Simulation summary

Within r2SCAN+rVV10, substitutional Re on the Al site in ordered Ga0.5Al0.5Sb (space group P-4m2) (alloy with ordered site occupancies) (remark: the spin is unsure) is found to have a number of unpaired electrons per defect of charge +1 of 1, a number of unpaired electrons per defect of charge 0 of 0.0 and a m_loc(Re), q = +1, PAW-sphere projection of 0.84 Bohr magnetons.
Within DFT-HSE06, substitutional Au on the Ti site in rutile titania (net spin moment of 1 μB for the 0 charge state and 0 μB for the -1, metastable (not ground-state) structure at 0 and -1) (remark: one charge is never the lowest (negative U); depends on the cell's size; the host also self-traps holes; a lower state was found; such energies were too low in their lab check) is found to have a vertical emission energy for radiative hole capture at charge state -1 of 0.38 eV and a vertical photoionization energy for hole emission from charge state 0 of 2.54 eV.
In_P near the Al2O3/In-terminated InP(001) interface (7.8 Å into the InP from interface 2, the lower cation-terminated (001) face of InP against Al2O3, at a site bonded to 4 In) was studied in DFT-HSE06 (remark: one site in one model; includes a wider rearrangement of the stack; its depth differs with its charge; this method missed its lab check), where its U_eff (q = +3) equals -0.18 eV.
An In atom (bonded to 5 O at 2.02 to 2.64 Å) in amorphous InZnO_x (In/Zn = 2/1) (quenched structure 3, no defects) was studied in DFT-r2SCAN (remark: such values missed their lab check, which had only other elements; a learned potential made the glass), where its quadrupole coupling constant C_Q of ¹¹⁵In equals 392 MHz and its η_Q equals 0.30.
the first transition state in the aqueous cleavage of the Si-C bond of Si(OH)3-CH3 (a cluster model of a low-k organosilicate) by F⁻ (no further explicit waters, etchant at 1 mol/L, associative path; at this point: Si-F forms) was studied in B3LYP-D4/C-PCM, where its silicon–carbon separation along the bond to the leaving group equals 1.860 angstrom, its imaginary frequency magnitude equals 181 cm-1, its incipient Si–F bond length equals 2.290 angstrom and its entering group–reaction centre–leaving group angle equals 84 degrees.
W on Hf's site next to interstitial H in HfZrO4 (space group Pc) (polar orthorhombic phase, Hf and Zr in alternate (001) planes, charge +1, spin 1, about C1 symmetry, nucleus: O with 1 H at 0.97 Å, 1 W at 2.13 Å, 1 Hf at 2.27 Å and 1 Zr at 2.36 Å, 2.13 Å from the atom with the most spin) was studied in PBEsol on HSE06 geometries, where its a_iso(¹⁷O) equals 2.74 MHz, its anisotropic ¹⁷O hyperfine coupling constant b (A∥ = a + 2b) equals 1.12 MHz, its e²qQ/h for ¹⁷O equals -5.05 MHz and its spin-up minus spin-down electron count in the atom's Voronoi cell equals 0.048 electrons.
the neutral complex [Ge(C7H5O3)(OH)3(H2O)] in water (trigonal bipyramidal, singlet, ligand bound by 1 carboxyl O, protonated at phenolic O; ligand, in any protonation state: salicylate) was studied in ωB97M-V/SMD//B3LYP-D4 with no outer waters, where its IAO-derived charge on the germanium atom equals 1.75 e, its intrinsic atomic orbital charge on the salicylate ligand equals -0.55 e, its average IAO charge per hydroxide ligand equals -0.47 e, its OH2 ligand group charge from intrinsic atomic orbital analysis equals 0.20 e and its intrinsic atomic orbital (IAO) charge of the most positive hydrogen equals 0.445 e.
Within DFT-r2SCAN, cobalt aluminide (space group Pm-3m) (under (110)[1-11] shear, all other stress components relaxed) (remark: run without spin, though a magnetic state lies lower at the highest stress) is found to have a strain along the plane normal under 1.4% shear of 0.0 %, a strain along the plane normal under 3.5% shear of 0.2 %, a strain along the plane normal under 7% shear of 0.6 %, a strain along the plane normal under 10.5% shear of 1.1 %, a strain along the plane normal under 14% shear of 1.7 % and a strain along the plane normal under 17.5% shear of 2.3 %.
P in an interstitial position in alpha-bismuth(III) telluride (each chemical potential set to the energy per atom of the pure element) was studied in r2SCAN+rVV10 with HSE06 band edges (remark: a lower state may be missing; not checked against measurements), where its midgap formation energy equals 1.97 eV and its favored charge state for the Fermi level at the gap center equals 3 e.
Within r2SCAN on r2SCAN+rVV10 geometries, an F atom (in F4Mo; bonded to Mo; F-Mo 1.82 Å) of reacted MoF6 (split into F4Mo (on Ga and O) and 2 × F (on Ga)) on beta-Ga2O3 (010) (clean surface) (areal coverage of 0.73 per square nanometer) (remark: the surface is metastable, as it has a lower form; other products may be lower) is found to have a net Bader charge of the fluorine atom in the ground state of -0.54 e.
Within RPBE//r2SCAN+rVV10, the ligand transfer F* + Zn(acac)2 → acac* + ZnF(acac), which hands acac to a top Zn atom (originally bonded to 4 F and 1 O) on fluorinated wurtzite ZnO (10-10) surface with an F coverage of 11.9 nm⁻² (in-plane supercell area: 1.34 nm2) (remark: not checked against measurements; the surface is metastable, as it has a lower form) is found to have an energy of the most stable bound configuration located relative to reactants at infinite separation of 1.28 eV and a ΔE from the most strongly bound state found to the isolated products of -0.15 eV.
The etch step F(g) → F (on the site's neighbour Si), with the surface's Si-Si (the named bond) parted (the first reaction of F• near the Si-Si chain bond of (*Si)(*SiH)SiF2; once the site has reacted with 1 HF) on H-terminated Si(110) (one H per surface Si atom) (lateral cell size: 1.25 nm²) was studied in r2SCAN+rVV10 (remark: not checked against measurements), where its product energy relative to the separated reactants equals -3.33 eV.
A Ta monovacancy paired with substitutional Sn on the Ta site in theta-tantalum mononitride (space group P-6m2) (ground-state configuration along the migration path) was studied in RPBE (remark: a rival form or path lies close; not checked against measurements), where its lowest principal elastic dipole moment (positive sign: defect expands the lattice) equals -5.8 eV, its P_2, elastic dipole tensor eigenvalue with P_1 ≤ P_2 ≤ P_3 (positive for expansion) equals 9.2 eV and its highest principal component of the elastic dipole tensor, P_max (positive for expansion of the host) equals 9.2 eV.
the reaction IrCp(CO)* → Ir(Cp)* + CO* on Ir(100) was studied in r2SCAN+rVV10//rev-vdW-DF2 (remark: the same calculation in rev-vdW-DF2 missed its lab check; an adsorbate's ring lies on the surface, and has nearly left its metal; an earlier saddle may be higher), where its E_a from the adsorbed reactant equals 0.35 eV.
bond scission in CHCHC* yielding CCHC* + H* on Si-terminated HfSi(210) (axes chosen so that b < c < a) was studied in rev-vdW-DF2 (remark: this method missed its lab check), where its E_a from the adsorbed reactant equals 1.24 eV.
The band of the O-H stretch of weakly hydrogen-bonded OH bonded to Si (the higher in wavenumber of 2 such; one mode per cell) at the reacting site before the step O-H* + Ir(MeCp)(chd) → O-Ir(chd)* + MeCpH (chd = 1,3-cyclohexadiene) on Q³ α-cristobalite SiO2(101) surface (4.9 SiOH nm⁻²) (slab model with a cell area of 1.6 nm²) was studied in rev-vdW-DF2, where its average interatomic distance in the bonds that stretch equals 0.976 angstrom.
an O-vacancy defect near the HfO2(100) (orthorhombic)/SiO2 (amorphous) interface (interface 1, 4.5 Å deep in orthorhombic HfO2, Hf coordination 3) was studied in DFT-HSE06 (remark: one site in one model; a nearby site is lower; a lower state of another sort isn't counted; this method missed its lab check), where its defect charge transition energy (+2/+1) above the valence band edge of orthorhombic HfO2 equals 3.94 eV, its E_CBM(orthorhombic HfO2) − ε(+2/+1) equals 2.09 eV, its +2/+1 trap level above the valence band edge of amorphous SiO2 equals 4.52 eV and its depth of the (+2/+1) defect level below the conduction band edge of amorphous SiO2 equals 2.95 eV.
Si on Ti's site in a stack of monoclinic HfO2(010) between TiN(001) electrodes with 7.5 more O per nm² (in the electrode's outer plane at interface 1, at a site bonded to 5 N + 1 O, 9.4×10¹³ per cm²) was studied in DFT-HSE06 (remark: one site in one model; far spins add noise; a hybrid's energy for a metal is a doubtful reference; not checked against measurements), where its formation energy with electrons exchanged at the electrode Fermi level and atoms exchanged with silicon and hcp titanium equals 2.78 eV.
Substitutional Tc on the Ti site in antiferrodistortive strontium titanium oxide (charge -1, spin 1, about C2h symmetry, nucleus: Ti with 6 O at 1.87 to 2.00 Å, 3.88 Å from the atom with the most spin, mean of 2 alike) was studied in PBEsol on HSE06 geometries (remark: hardly checked against measurements for such a metal; some of the distortion may be the host's own), where its ⁴⁷Ti Fermi contact term a_iso equals 0.46 MHz and its ⁴⁷Ti anisotropic hyperfine coupling b (A∥ = a + 2b) equals -0.35 MHz.
Within r2SCAN on r2SCAN+rVV10 geometries, a surface O atom (bonded to 2 Al, and to Si of the adsorbate; level with the adsorbate-free surface's top heavy atom; one of 3 alike) beside the adsorbed product of the step O-H* + (O)2SiHCl* → (O)3SiH* + HCl (earlier: SiHCl3 binds at O-H and loses Cl as HCl, then the grafted group loses Cl as HCl to another O-H) on hydroxylated α-Al2O3(0001) surface with 15.3 bridging OH groups per nm² (areal coverage of 0.73 per square nanometer) (remark: the product may have lower forms) is found to have a net Bader charge of the oxygen atom in the ground state of -1.65 e, a QTAIM charge of O in the presence of the core hole, including the hole's charge of -0.93 e and a peak-to-peak variation of the initial-state oxygen 1s shift among like atoms of 0.21 eV.
A recoiling W atom in WS2 (2H polytype, bonded to 6 S, 150-atom cell at 0 K, at r2SCAN+rVV10's lattice, kicked along [-1 0.5 0.5 0.29], 24° from pointing at a bonded neighbour, on a line that passes 1.0 Å from the S atom 2.2 Å ahead) was studied in r2SCAN molecular dynamics (remark: not checked against measurements; from the kinematics of one head-on collision with a free atom), where its threshold H ion energy for any lasting displacement damage equals 908 eV, its threshold He ion energy for any lasting displacement damage equals 236 eV, its threshold B ion energy for any lasting displacement damage equals 93.9 eV, its threshold F ion energy for any lasting displacement damage equals 58.0 eV, its threshold Ar ion energy for any lasting displacement damage equals 33.6 eV and its threshold As ion energy for any lasting displacement damage equals 23.9 eV.
An O atom (bonded to 2 In and 2 Zn; 3.22 Å from the defect) at interstitial H (charge +1; as a hydroxyl; nearest metals Zn at 2.4 Å, Zn at 2.4 Å, Zn at 2.6 Å, In at 2.6 Å and In at 2.9 Å) in amorphous InZnO_x (In/Zn = 1/3) was studied in HSE06 on r2SCAN geometries (remark: such values missed their lab check; a learned potential made the glass), where its ¹⁷O quadrupolar coupling constant C_Q equals -2.49 MHz.
An ordered monolayer of the thiol C12H10S (R-SH → RS* + ½ H2, R = biphenyl-4-yl) on clean RuAl(110) surface (packing density 3.19 molecules/nm², 2 per supercell) was studied in optB88-vdW on rev-vdW-DF2 geometries (remark: not checked against measurements; r2SCAN+rVV10's magnetism here may be an artefact; a ring has leant over, and binds through its carbons), where its SAM formation energy per molecule vs the unfunctionalized surface and gas-phase precursor (negative if exothermic) equals -2.92 eV.
the aqueous cleavage of the Zr-N bond of ZrF3-NHZr(OH)3 (a cluster model of the oxidised surface of a nitride of Zr) by acid hydrolysis with H3O⁺ (3 further explicit waters, etchant at 1 mol/L, hydrolysis) was studied in PBE0-D3(BJ)/SMD//B3LYP-D4 (remark: this method missed its lab check; includes the metal's uptake of water; the metal may hold too few waters; forms with a further bridge, which can be much lower, were left out), where its Gibbs free energy of the reactant complex relative to the separated reactants at 25 °C equals -159.1 kJ/mol and its ΔG_TS (relative to separated reactants, Zr-N breaking, H transfer, T = 25 °C) equals -98.8 kJ/mol.